Crystal & Symmetry & Functional & Formation enthalpy [eV atom⁻¹] \\
\hline
cobalt(III) phosphate (CoPO$_{4}$) & P2$_{1}$/c & r²SCAN+U & -1.88 \\
AuBrF$_{2}$ & Pnna & r²SCAN+rVV10 & -0.87 \\